a-InGaZnO₄ at a low density of 5.24 g/cm³, 13 O atoms (those within 4 Å of the defect) at an O vacancy holding one H (charge -1; as H on metal; the missing O was bonded to 2 Ga and 1 Zn; nearest metals Ga at 1.4 Å, Ga at 1.4 Å, Zn at 1.9 Å, Ga at 3.8 Å and In at 3.8 Å) by r²SCAN (remark: not checked against measurements; a learned potential made the glass; metals trap two of the electrons, and in HSE06 such forms are almost never as stable as charge +1; without the cell's charged background, about 0.2 eV higher per unit of positive charge) -> mean O 1s binding energy shift in the initial-state approximation, relative to the same atoms without the defect -0.12 eV